DFT results

* cesium mercury iodide (Cs₂Hg₃I₈) (space group Cm, #8): DFT (r2SCAN) density 4.98 g/cm³, energy above competing phases -6 meV/atom, cohesive energy 1.81 eV/atom [observed: density = 5.14 g/cm³ (single crystal)]
* Li5Ti3S8 (space group R-3m): DFT (r2SCAN) bulk modulus 61 GPa
* shandite-type Pb₂Rh₃Se₂: DFT (r2SCAN) calculated band gap 0.00 eV
* In2Se2S (space group R3m): r2SCAN with spin-orbit coupling spin splitting at the valence edge in r2SCAN 0.000 meV, linear coefficient of the valence edge's spin splitting in r2SCAN 0.00 eV Å, share of Rashba's pattern in the valence edge's spins in r2SCAN 0.00 %, spin splitting at the conduction edge in r2SCAN 0.000 meV, linear coefficient of the conduction edge's spin splitting in r2SCAN 0.09 eV Å
* lanthanum rhodium germanide (LaRhGe) (space group Pnma, #62): DFT (r2SCAN) net moment 0.00 μB per atom
* wolframite-type scandium tantalate: r2SCANh volume 11.6 Å³ per atom
* lithium manganese aluminum fluoride (LiMnAlF₆) (space group P321, #150): r2SCAN+rVV10 calculated band gap 4.45 eV
* bismuth vanadium oxide (Bi₂₄V₂O₄₁) (space group P222, #16): hybrid DFT (HSE06) Young's modulus in HSE06 62 GPa, shear modulus 24.2 GPa, bulk modulus in HSE06 49 GPa, polycrystalline Poisson's ratio 0.286
* AgCuCdSiS4 (space group Pc): HSE06+D3 calculated band gap 2.38 eV
* strontium magnesium phosphide (Sr₂MgP₂) (space group Cmc2₁, #36): r2SCAN+rVV10 energy of formation -1.24 eV per atom
* Sc4In2O9 (space group P-3c1): DFT (r2SCAN) density 5.08 g/cm³, energy above competing phases 45 meV/atom, cohesive energy 6.24 eV/atom
* gadolinium nickel oxide (GdNi₇O₁₂) (space group Im-3, #204): DFT (r2SCAN) (remark: the magnetic order is undecided) largest atomic moment 6.92 μB, magnetisation 0.00 T, size of the spin polarisation at Fermi level 91 %, lead of parallel spins over the best other order 0.0 meV per magnetic atom
* lanthanum tantalum nitride (La₃Ta₂N₆) (space group I4/mmm, #139): PBEsol+DMFT at 600 K, paramagnetic mass enhancement by DMFT 1.02, electronic heat capacity coefficient γ by DMFT, per formula unit 4.5 mJ/(mol K²), instantaneous local moment by DMFT 1.486 μB, lasting local moment by DMFT 0.04 μB, paramagnet's gap by DMFT 0.0 eV
* rhodium beryllium germanide (Rh₂BeGe) (space group Fm-3m, #225): r2SCAN+rVV10 calculated band gap 0.00 eV
* ThPt2 (space group I4/mmm): DFT (r2SCAN) density 16.35 g/cm³, energy above competing phases -63 meV/atom, cohesive energy 7.09 eV/atom, states at Fermi level 0.29 per eV per atom
* Ba2SiTe4 (space group P21/m): diffusion Monte Carlo on cohesion (with LDA's fixed nodes) cohesive energy by diffusion Monte Carlo 3.86 eV per atom